First-principles data

Q: What does DFT-PBEsol give for monoclinic KRuO₃ (P2₁/m)?
A: The ΔHf is -1.24 eV atom⁻¹.

Task: estimate the r²SCAN+D3(BJ) result for triclinic C₅₀H₄₈N₆S₂ (P1̄) (remark: doubtful: the cell isn't fully relaxed; without LO-TO splitting).
Answer: highest phonon wavenumber at q = 0 (without LO–TO splitting) 3258 1/cm

Task: estimate the DFT (r2SCAN) result for orthorhombic Ru₃Ga₂B₂ (Cmmm) (uniaxially strained by +3.6% along [001], zero transverse strain).
Answer: electronic density of states near the Fermi level (within about 0.2 eV) 0.519 states/eV per atom, total energy per atom referenced to zero strain 16.56 meV atom⁻¹ and uniaxial stress σ (positive in tension) 10.94 GPa

Q: What does MACE-MPA-0 (machine-learned potential) give for orthorhombic Cu₂GaAlS₄ (Ama2)?
A: The relative energy E_rel (reference: I4̄2m ordering) is 35.83 meV atom⁻¹.

Task: estimate the PET-OMat-S (machine-learned potential) result for ZnIn2 (Fm-3m).
Answer: mean atomic volume 24.7 Å³/atom

Task: estimate the hybrid DFT (HSE06) result for Rh4CoAl5 (P4/mmm).
Answer: wavenumber of the lowest-lying optical phonon at the Brillouin zone centre (negative if imaginary) 80.92 1/cm

Q: What does hybrid DFT (HSE06) give for rhombohedral Nb₄Mo (R3̄m)?
A: The calculated electronic band gap is 0.00 eV.

Task: estimate the MS1 result for monoclinic CsAgAu₂Se₂ (C2/m) (remark: doubtful: it includes the strain energy of another functional's geometry).
Answer: ΔHf -0.51 eV atom⁻¹

Task: estimate the r²SCAN+D3(BJ) result for monoclinic Cu₂V₂Se₃S₃ (Pm) (uniaxial strain ∥ [001]: +1.5%) (remark: doubtful).
Answer: shortest S–neighbor distance in the first coordination shell 2.303 Å

Q: What does DFT (r2SCAN) give for monoclinic FeIr₄ (C2/m) (-1% isotropic strain within the (001) plane)?
A: The electronic density of states near the Fermi level (within about 0.4 eV) is 0.744 states/eV per atom and the highest spin moment of any atom is 3.047 μB.

Task: estimate the MACE-MPA-0 (machine-learned potential) result for monoclinic Pt₂AgNiSi₄ (Pm).
Answer: B0 143 GPa

Task: estimate the DFT (r2SCAN) result for CoNi5Al (I4mm).
Answer: magnetic moment 0.64 μB per atom